{"compound": "Pt4CoRuCu8", "space_group": "P2/m, #10", "method": "MACE-MPA-0 (machine-learned potential)", "shear modulus (Hill average) [GPa]": 69.62, "Young's modulus (Hill average) [GPa]": 185.3, "Poisson's ratio (Hill average)": 0.331, "longitudinal speed of sound in a polycrystal [km/s]": 4.627, "transverse speed of sound in a polycrystal [km/s]": 2.325, "elastic Debye temperature [K]": 327.3}
{"compound": "Co4Ga", "space_group": "I4/m", "system": "-1.2% biaxial strain in the (001) plane", "method": "DFT (PBEsol)", "volume [Å³ per atom]": 10.7}
{"compound": "ordered Hg0.2Zn0.8Te", "space_group": "R3m, #160", "method": "DFT (LDA)", "remark": "doubtful: it includes the strain energy of another functional's geometry", "energy of formation [eV per atom]": -0.31}
{"compound": "AgYS2", "space_group": "R3m, #160", "method": "DFT (PBEsol)", "onset of strong absorption (10 per μm) [eV]": 2.375, "reflectance at 589 nm [%]": 30.63, "refractive index at 589 nm": 3.478, "extinction coefficient at 589 nm": 0.009, "refractive index at 193 nm": 1.878, "extinction coefficient at 193 nm": 1.995}
{"compound": "MnCo2Ni5", "space_group": "Cmmm", "method": "MACE-MPA-0 (machine-learned potential)", "lowest optical phonon at the zone centre (negative if imaginary) [cm⁻¹]": 115.2}
{"compound": "Sb2AsTe", "space_group": "C2/m, #12", "method": "PET-MAD-S 1.6 (machine-learned potential)", "remark": "doubtful", "volume [Å³ per atom]": 27.8}
{"compound": "B4BiAsSb2", "space_group": "Amm2", "system": "-1.6% biaxial strain in the (001) plane", "method": "DFT (r2SCAN)", "volume [Å³ per atom]": 17.2}
{"compound": "Y3PSb2", "space_group": "P-3m1, #164", "method": "PET-OMAD-S (machine-learned potential)", "remark": "without LO-TO splitting", "top optical phonon [cm⁻¹]": 261}
{"compound": "K2HgSnS4", "space_group": "C2, #5", "method": "rSCAN", "hole mass (harmonic mean over directions) [m_e]": 2.009}
{"compound": "MnNi5Al4", "space_group": "P4/mmm, #123", "method": "DFT (r2SCAN)", "remark": "doubtful: it includes the strain energy of another functional's geometry", "energy of formation [eV per atom]": -0.58}
{"compound": "Mg3MnO4", "space_group": "Pmmm", "system": "+0.8% biaxial strain in the (010) plane", "method": "hybrid DFT (HSE06)", "net moment [μB per atom]": 0.00}
{"compound": "TiMo7", "space_group": "Cmmm, #65", "method": "SevenNet-l3i5 (machine-learned potential)", "bulk modulus [GPa]": 242}
{"compound": "ScRh2PtB", "space_group": "P4/mmm, #123", "method": "mBEEF", "density of states within about 0.2 eV of the Fermi level [states/eV per atom]": 0.055}
{"compound": "Ti3Ni4Ge2Si2", "space_group": "Immm, #71", "system": "(001) in-plane biaxial strain of +2%, no out-of-plane cell relaxation", "method": "DFT (r2SCAN)", "mean distance to the nearest neighbour [Å]": 2.419, "shortest distance from Si to its first shell of neighbours [Å]": 2.325, "longest distance from Si to its first shell of neighbours [Å]": 2.328}
{"compound": "Co3Ga", "space_group": "Cmcm", "system": "no spin", "method": "hybrid DFT (HSE06)", "calculated band gap [eV]": 0.00}
{"compound": "TaW4MoN6", "space_group": "P-6m2, #187", "system": "(11-20) biaxial strain, ε = +3%", "method": "PET-MAD-S 1.6 (machine-learned potential)", "volume [Å³ per atom]": 10.6}
{"compound": "Hf2Ti4NiSb", "space_group": "Pm, #6", "system": "(100) biaxial strain, ε = -1.6%", "method": "CHGNet 0.3.0 (machine-learned potential)", "volume [Å³ per atom]": 17.7}
{"compound": "TiZrSe2Te2", "space_group": "C2/m, #12", "method": "HSE06+D3(BJ)", "volume [Å³ per atom]": 24.2}
{"compound": "AlIn2N2P", "space_group": "P3m1", "method": "DFT (PBEsol)", "density of states within about 0.2 eV of the Fermi level [states/eV per atom]": 0.123}
{"compound": "Ag4Bi", "space_group": "C2/m, #12", "system": "in the Ag4Sn lattice", "method": "DFT (PBEsol)", "density of states within about 0.2 eV of the Fermi level [states/eV per atom]": 0.258, "shear modulus (Hill average) [GPa]": 28.73, "Young's modulus (Hill average) [GPa]": 80.45, "Poisson's ratio (Hill average)": 0.400, "longitudinal speed of sound in a polycrystal [km/s]": 3.805, "transverse speed of sound in a polycrystal [km/s]": 1.551}
{"compound": "Zr2InN", "space_group": "P63/mmc", "system": "+4.5% shear strain between [0001] and [1-100]", "method": "hybrid DFT (HSE06)", "density of states within about 0.2 eV of the Fermi level [states/eV per atom]": 0.337, "energy relative to the unstrained cell [meV/atom]": 10.42, "shear stress [GPa]": 4.249}
{"compound": "C12H16Cl2AuN4O2", "space_group": "P-1", "system": "-0.8% biaxial strain in the (001) plane", "method": "r2SCAN+D3(BJ)", "lattice constant a [Å]": 3.767, "lattice constant b [Å]": 7.854, "lattice constant c [Å]": 12.51, "density [g/cm³]": 2.343, "mean distance to the nearest neighbour [Å]": 1.243, "shortest distance from Cl to its first shell of neighbours [Å]": 2.518}
{"compound": "LiMnSb", "space_group": "P4/nmm, #129", "method": "WC", "remark": "not the ground state", "density of states within about 0.2 eV of the Fermi level [states/eV per atom]": 0.647, "spin polarisation near the Fermi level [%]": -28.84, "largest spin moment on one atom [μB]": 3.950}
{"compound": "Pt2CuAl", "space_group": "P2/m, #10", "system": "uniaxial strain ε = -1% along [001]", "method": "DFT (r2SCAN)", "longest distance from Pt to its first shell of neighbours [Å]": 2.886, "mean transverse strain [%]": 0.431}
{"compound": "Fe5Si", "space_group": "P-62m, #189", "method": "BLYP", "density of states within about 0.2 eV of the Fermi level [states/eV per atom]": 1.155, "spin polarisation near the Fermi level [%]": -49.12, "largest spin moment on one atom [μB]": 2.380}
{"compound": "MnFeGe", "space_group": "Pmmn, #59", "system": "at p = 4 GPa", "method": "hybrid DFT (HSE06)", "calculated band gap [eV]": 0.00}
{"compound": "TiCoCu", "space_group": "I4mm", "system": "at 5 GPa", "method": "DFT (r2SCAN)", "net moment [μB per atom]": 0.22}
{"compound": "Ge3Bi6SbAs2", "space_group": "C2/m", "method": "WC", "density of states within about 0.4 eV of the Fermi level [states/eV per atom]": 0.523}
{"compound": "Fe2PtPd4Ni5", "space_group": "Pm, #6", "system": "(001) biaxial strain, ε = +1.5%", "method": "DFT (PBEsol)", "density of states within about 0.4 eV of the Fermi level [states/eV per atom]": 1.068, "spin polarisation near the Fermi level [%]": -49.84, "largest spin moment on one atom [μB]": 3.053, "energy relative to the unstrained cell [meV/atom]": 5.577, "mean in-plane stress, positive in tension [GPa]": 4.741}
{"compound": "Ta4CoCu3Al4", "space_group": "Amm2, #38", "system": "at p = 10 GPa", "method": "EAM (force field)", "volume [Å³ per atom]": 14.1}
{"compound": "Fe3GeO4", "space_group": "I-42m, #121", "system": "at p = 3 GPa", "method": "OFR2", "remark": "not the ground state", "net moment [μB per atom]": 1.50}
{"compound": "V7Co", "space_group": "I4/mmm, #139", "method": "MACE-MPA-0 (machine-learned potential)", "shear modulus (Hill average) [GPa]": 54.28, "Young's modulus (Hill average) [GPa]": 149.7, "elastic constant C11 [GPa]": 273.1, "elastic constant C12 [GPa]": 185.1, "elastic constant C13 [GPa]": 157.6, "elastic constant C33 [GPa]": 298.3}